DFT results

InGaZnO4, recoiling O atom, layered, Ga/Zn-ordered structure, axes b < a < c, bonded to 2 Ga and 2 Zn, 182-atom cell at 0 K, kicked about 3° off [-100], 58° from pointing at a bonded neighbour, on a line that passes 0.5 Å from the Ga atom 3.9 Å ahead
functional: r2SCAN molecular dynamics
remark: this method missed its lab check in oxides; may be off, as a trajectory didn't conserve energy well
TDE for any surviving defect: 23.7 eV
displacement threshold Td for generating any Frenkel pair: 23.7 eV